DFT results

| Crystal | Case | Method | Remark | Bader charge of the attacked Si [e] | Bader charge of the leaving N [e] | Bader charge of the molecule's O [e] | Bader charge of the transferred H [e] |
|---|---|---|---|---|---|---|---|
| non-crystalline SiCN hydrogenated to 39 at.% H (cell formula Si₃₆N₂₂C₂₈H₅₄) | reaction Si-N + CH3OH → Si-OCH3 + H-N of one molecule with one Si-N bond, at one 1.77 Å bond picked as typical, with the attacked Si bonded to 1 N and 3 C, and the leaving N to 3 Si at angles of 113° and 119° to the bond, in the product | r2SCAN+rVV10 | the glass is a bond-switching model | 2.87 | -2.09 | -1.40 | 0.54 |